DFT results

## amorphous In-Ga-Zn oxide (In:Ga:Zn = 3:1:1), In atom (bonded to 5 O at 2.07 to 2.26 Å), defect-free, quenched sample 2
HSE06 on r2SCAN geometries results
remark: such values missed their lab check, which had only other elements; a learned potential made the glass
C_Q(¹¹⁵In): -163 MHz

## a-InGaZnO4 at a low density of 4.75 g/cm³, In atom (bonded to 4 O; to 5 O without the defect; 2.53 Å from the defect) at an O vacancy holding one H (charge +1; as H on metal; the missing O was bonded to 1 In, 1 Ga and 2 Zn; nearest metals Zn at 1.7 Å, Zn at 1.9 Å, Ga at 2.2 Å, In at 2.5 Å and Zn at 3.1 Å)
r²SCAN results
remark: such values missed their lab check, which had only other elements; a learned potential made the glass
C_Q(¹¹⁵In): 305 MHz
quadrupolar asymmetry parameter ηQ: 0.64

## amorphous In2O3, In atom (neighbours O at 2.06, 2.13, 2.13, 2.23 and 2.51 Å; H at 1.79 Å; nearest metal In at 3.16 Å; 1.79 Å from the defect) at interstitial H (charge -1; as H on metal; nearest metals In at 1.8 Å, In at 1.9 Å, In at 2.8 Å, In at 2.9 Å and In at 3.5 Å)
r²SCAN results
remark: such values missed their lab check, which had only other elements; a learned potential made the glass; usually not the lowest form at this charge
C_Q(¹¹⁵In): -188 MHz
quadrupolar asymmetry parameter ηQ: 0.83

## amorphous In-Ga-Zn-O (In:Ga:Zn = 5:1:3), In atom (bonded to 5 O; to 6 O without the defect; 3.66 Å from the defect) at interstitial H (charge -1; as H on metal; nearest metals In at 1.8 Å, Ga at 2.0 Å, Ga at 2.6 Å, Zn at 2.8 Å and In at 3.4 Å)
LAK on r2SCAN geometries results
remark: such values missed their lab check, which had only other elements; a learned potential made the glass; usually not the lowest form at this charge; the sign means little, as η is near 1
C_Q(¹¹⁵In): -165 MHz

## amorphous In-Ga-Zn-O (In:Ga:Zn = 2:2:1), In atom (bonded to 5 O at 2.04 to 2.32 Å), defect-free, quenched sample 6
HSE06 on r2SCAN geometries results
remark: such values missed their lab check, which had only other elements; a learned potential made the glass
C_Q(¹¹⁵In): -159 MHz

## amorphous In-Ga mixed oxide with a molar In-to-Ga ratio of 2:1, In atom (bonded to 5 O; to 6 O without the defect; 2.45 Å from the defect) at an O vacancy (charge 0; the missing O was bonded to 1 In and 2 Ga; nearest metals Ga at 2.0 Å, In at 2.1 Å, Ga at 2.3 Å, In at 2.4 Å and In at 3.2 Å)
HSE06 on r2SCAN geometries results
remark: such values missed their lab check, which had only other elements; a learned potential made the glass
C_Q(¹¹⁵In): -232 MHz

## amorphous In-Ga-Zn-O (In:Ga:Zn = 2:1:1), In atom (bonded to 5 O; 3.87 Å from the defect) at interstitial H (charge -1; as H on metal; nearest metals Zn at 1.5 Å, Ga at 2.1 Å, In at 2.6 Å, In at 3.2 Å and Ga at 3.5 Å)
LAK on r2SCAN geometries results
remark: such values missed their lab check, which had only other elements; a learned potential made the glass; usually not the lowest form at this charge
C_Q(¹¹⁵In): -173 MHz

## amorphous In-Ga-Zn-O (In:Ga:Zn = 4:1:1), In atom (bonded to 5 O; 3.19 Å from the defect) at an O vacancy (charge 0; the missing O was bonded to 2 In and 1 Ga; nearest metals In at 1.6 Å, In at 1.8 Å, Ga at 2.8 Å, In at 3.2 Å and In at 3.9 Å)
r²SCAN results
remark: such values missed their lab check, which had only other elements; a learned potential made the glass; includes a lasting rearrangement of the glass
C_Q(¹¹⁵In): 160 MHz
quadrupolar asymmetry parameter ηQ: 0.81

## amorphous In-Ga-Zn oxide (In:Ga:Zn = 10:1:1), In atom (bonded to 4 O; to 5 O without the defect; 2.66 Å from the defect) at an O vacancy holding one H (charge -1; as H on metal; the missing O was bonded to 2 In and 1 Ga; nearest metals Ga at 2.0 Å, In at 2.7 Å, In at 3.0 Å, In at 3.1 Å and In at 3.4 Å)
HSE06 on r2SCAN geometries results
remark: such values missed their lab check, which had only other elements; a learned potential made the glass; it may ionize in a larger cell; metals trap two of the electrons, and in HSE06 such forms are almost never as stable as charge +1; includes a lasting rearrangement of the glass; the sign means little, as η is near 1
C_Q(¹¹⁵In): -218 MHz

## amorphous In-Ga-Zn-O (In:Ga:Zn = 3:1:2), In atom (bonded to 4 O; 2.67 Å from the defect) at interstitial H (charge -1; as a hydroxyl; nearest metals Zn at 2.4 Å, Zn at 2.4 Å, Zn at 2.6 Å, In at 2.6 Å and In at 2.7 Å)
LAK on r2SCAN geometries results
remark: such values missed their lab check, which had only other elements; a learned potential made the glass; it may ionize in a larger cell; metals trap two of the electrons, and in HSE06 such forms are almost never as stable as charge +1
C_Q(¹¹⁵In): -279 MHz

## amorphous In-Ga-Zn-O (In:Ga:Zn = 4:2:3), In atom (bonded to 5 O at 2.08 to 2.19 Å), defect-free, quenched sample 1
LAK on r2SCAN geometries results
remark: such values missed their lab check, which had only other elements; a learned potential made the glass
C_Q(¹¹⁵In): 267 MHz

## amorphous In-Ga-Zn oxide (In:Ga:Zn = 1:2:1), In atom (neighbours O at 2.19, 2.19, 2.22, 2.25 and 2.31 Å; H at 1.75 Å; nearest metal Zn at 2.94 Å; 1.75 Å from the defect) at interstitial H (charge -1; as H on metal; nearest metals In at 1.8 Å, Ga at 2.2 Å, Ga at 2.7 Å, Zn at 3.1 Å and In at 3.1 Å)
HSE06 on r2SCAN geometries results
remark: such values missed their lab check, which had only other elements; a learned potential made the glass; usually not the lowest form at this charge
C_Q(¹¹⁵In): -340 MHz
quadrupolar asymmetry parameter ηQ: 0.20